Computed values

vacuum-separated Hf<sub>0.5</sub>Zr<sub>0.5</sub>O<sub>2</sub> (100) slab containing 6 cation planes and constructed from the non-centrosymmetric orthorhombic structure (space group Pca2_1), c as the polar axis, Hf layers alternating with Zr layers, each surface carrying 3 adsorbed H<sub>2</sub>O per 26 Å²; LDA on r2SCAN+rVV10 geometries (remark: not checked against measurements); energy above the monoclinic bulk (space group P21/c), with H<sub>2</sub>O referenced to the free molecule at 0 K: -237.9 meV per cation; energy of the uncleaved crystal above the bulk monoclinic phase (space group P21/c): 43.3 meV per cation
Re2Al (I4/mmm), Re vacancy; RPBE (remark: the same calculation in r2SCAN missed its lab check on diffusion in compounds; the path's top is no true saddle, so the barrier is a little low); in-plane migration energy E<sub>m</sub> (⊥ c): 1.92 eV; activation energy for diffusion in the basal plane (formation + migration), stoichiometric crystal at 300 °C: 4.34 eV; migration barrier along c: 3.51 eV; E<sub>a</sub> of diffusion along [001], formation energy included, stoichiometric material at 300 °C: 5.93 eV
low-density a-InGaZnO<sub>4</sub> model with ρ = 5.53 g·cm⁻³, O atom (bonded to 1 In, 1 Ga and 1 Zn; 2.99 Å from the defect) at interstitial H (charge -1; as a hydroxyl; nearest metals Ga at 2.3 Å, Zn at 2.4 Å, Zn at 2.7 Å, Ga at 2.8 Å and In at 2.9 Å); HSE06 on r2SCAN geometries (remark: such values missed their lab check; a learned potential made the glass; metals trap two of the electrons, and in HSE06 such forms are almost never as stable as charge +1); C_Q(¹⁷O): 5.79 MHz
neutral K atom interacting with a neutral Au atom in vacuum, lowest-energy state found, with respect to the isolated atoms; scalar-relativistic Hartree-Fock (remark: not checked against measurements); energy relative to the separated atoms at R = 2.2 Å: 1.084 eV; energy relative to the separated atoms at R = 2.4 Å: -0.041 eV
Pd5Al3 (Pbam), r2SCAN structure, axes c < a < b; r2SCAN with spin–orbit coupling; average Fermi velocity: 5.19 ×10⁵ m/s
rutile TiO2 with 2 In for Ti and 2 F for O in 8 formula units, lowest arrangement found, stress-free, space group Amm2, the ideal rutile cell's axes a ≤ b, single domain at 0 K and fixed strain; r2SCAN+rVV10 with PBEsol's Born charges and ε∞ (remark: this method missed its lab check; undoped rutile TiO2 comes out much too soft); secant permittivity along b between ±1 MV/cm: 58.9; polarization change ΔP along b under a field of 1 MV/cm applied in the stiffer sense: 5.01 μC/cm²; b-axis energy storage density (ESD) at 1 MV/cm in the stiffer sense: 2.44 J/cm³; induced dipole moment per unit volume at 1 MV/cm along the dielectrically softer sense of b: 5.24 μC/cm²; stored energy density at 1 MV/cm along the b axis for the softer field polarity: 2.60 J/cm³
the aqueous equilibrium [Zn(H2O)6]²⁺ + C8H4O4²⁻ ⇌ [Zn(C8H4O4)(H2O)5] + H2O, ligand, in any protonation state: phthalate; LC-ωPBE-D3(BJ)/SMD//B3LYP-D4 with no outer waters (remark: the same calculation in ωB97M-V/SMD missed its lab check; the method's mean absolute error on like measurements is 8.8 log units); log₁₀ K<sub>bind</sub> (25 °C): 10.5
N<sub>2</sub>H<sub>4</sub>* → NH<sub>2</sub>NH* + H* on Mo(110) precovered with 10.7 O/nm², supercell area of 1.12 nm²; r2SCAN+rVV10//rev-vdW-DF2 (remark: not checked against measurements; the layer rearranges into a lower form than its reference; the layer has a lower arrangement that the search missed); energy change of the surface reaction, each species adsorbed on its own: -0.83 eV